We ran DD-r2SCAN on O(i) diffusion in c-silicon (path: the lowest for long-range travel, charge 0) (remark: the same calculation in r2SCAN missed its lab check) and found that its migration volume (positive if pressure raises the barrier) is -7.0 Å3, its lowest slope of migration energy vs. tensile biaxial strain in the (001) plane among hop orientations is 29 meV/%, its strain derivative of the migration barrier for biaxial strain in the (001) plane (tensile positive), maximum over orientations is 106 meV/%, its minimum strain derivative of the migration barrier over orientations, uniaxial stress along [110] (tensile strain positive) is 13 meV/% and its upper limit over orientations of the slope of hopping barrier versus tensile strain, uniaxial loading along [110] is 69 meV/%.
We ran r2SCAN+rVV10 on one Nb atom on suspended single-layer 1H-WS2 with two adjacent S2 double vacancies, each an empty column (as adsorbed) and found that its Bader charge of Nb is 0.87 e, its local magnetic moment on the Nb atom from Hirshfeld partitioning is 0.02 Bohr magnetons, its total magnetization is 1 Bohr magnetons, its shortest Nb–W interatomic distance is 2.54 angstrom and its shortest Nb–S interatomic distance is 2.57 angstrom.
When gaseous i-C3F7OCH3 (name: heptafluoroisopropyl methyl ether) is calculated with ωB97M-V//ωB97X-D3(BJ) (remark: not checked against measurements), the AEA to a weakly bound anionic complex of fragments is 0.66 eV and the VDE of the anion (dissociated into weakly bound fragments) is 4.87 eV.
When gaseous SiH2(PH3) (name: dihydrido(phosphine)silicon) is calculated with binary-encounter-Bethe (BEB) theory on Hartree-Fock orbitals with an ωB97M-V threshold (remark: not checked against measurements), the total electron impact ionisation cross-section at 10 eV is 0.737 Å², the total electron impact ionisation cross-section at 12 eV is 1.46 Å², the total electron impact ionisation cross-section at 15 eV is 2.97 Å², the total electron impact ionisation cross-section at 20 eV is 5.24 Å², the total electron impact ionisation cross-section at 30 eV is 8.07 Å² and the total electron impact ionisation cross-section at 50 eV is 9.62 Å².
We ran PBE0-D3(BJ)//ωB97X-D3(BJ) on gas-phase H2O⁺ formation via e⁻ + Mo(CO)5(OH2) → Mo(CO)5 + H2O⁺ + 2e⁻ (remark: not checked against measurements) and found that its thermodynamic energy threshold E_thr at 0 K is 13.15 eV.
When a full inhibitor layer of ethanol (bound by EtOH → C2H5O* + ½ H2) on bare W(110) (1.48 nm² cell, 6.7 molecules per nm²) is calculated with r2SCAN+rVV10 (remark: this method missed its lab check on layers' densities and losses), the mean ΔE_r per molecule is -1.44 eV and the reaction energy of re-inserting the least stable molecule into the layer is -1.05 eV.
When v(O)-v(Si) in hafnium silicate (space group #141) (charge -3, spin 1/2, about Cs symmetry, nucleus: Hf with 7 O at 1.98 to 2.37 Å, 3.64 Å from the atom with the most spin) is calculated with PBEsol on HSE06 geometries (remark: hardly checked against measurements for such a metal; the orbital term is left out, and may be large; the isotropic part lacks core polarization), the isotropic hyperfine coupling constant of ¹⁷⁷Hf is 115 MHz and the dipolar ¹⁷⁷Hf hyperfine coupling constant T (A∥ = a_iso + 2T) is 8.46 MHz.
We ran rev-vdW-DF2 on Ag_Se in free-standing monolayer 2H-MoSe2 (remark: a lower bound, as the guest's own compounds aren't counted; not checked against measurements) and found that its formation energy in charge state 0, Mo-rich conditions, with Ag in equilibrium with fcc Ag is 2.14 eV and its formation energy in charge state 0, Se-rich conditions, with Ag in equilibrium with fcc Ag is 3.07 eV.